Simulation summary

We ran r2SCAN+rVV10 on PtCo2Te6 (space group P-31m) (remark: metallic, and in good metals electrons carry most of the heat) and found that its bulk/shear modulus ratio is 2.18, its longitudinal speed of sound is 3.26 km/s, its sound velocity vT (shear mode) is 1.74 km/s, its Debye sound velocity vD is 1.94 km/s, its Debye temperature is 202 K and its κph,min is 0.46 W/m·K.
When CoSr2N2 (space group C2/m) is calculated with r²SCAN, the average QTAIM charge of Sr is 1.40 e, the average QTAIM charge of Co is 0.48 e and the average QTAIM charge of N is -1.64 e.
We ran r²SCAN on GaCuRh2Y4 (space group P4/mmm) and found that its 4s orbital population per Ga atom (occupied states) is 1.2, its occupied Ga 4s band centre relative to EF is -6.54 eV, its 4p orbital population per Ga atom (occupied states) is 2.3 and its occupied Ga 4p band centre relative to EF is -2.23 eV.
When ZnRh4Mn3 (space group Pmmm) is calculated with r²SCAN, the C11 is 265 GPa, the C12 is 150 GPa, the C13 is 143 GPa, the C22 is 306 GPa, the C23 is 93.8 GPa and the C33 is 299 GPa.
We ran r²SCAN on Sn3Au4MgLa2 (space group P-4m2) and found that its real part of the relative permittivity at 633 nm is 2.6 and its Im(ε) at 633 nm is 18.
We ran r²SCAN on Sc6PdSe3S2 (space group C2/m) and found that its 3p orbital population per S atom (occupied states) is 4.8 and its occupied S 3p band centre relative to EF is -5.64 eV.
When Ca3Sr11 (space group Immm) is calculated with r²SCAN, the interstitial electron count per f.u. is 0.32.
We ran r²SCAN on IrTaY (space group Imma) and found that its heat of formation is -0.6 eV/atom.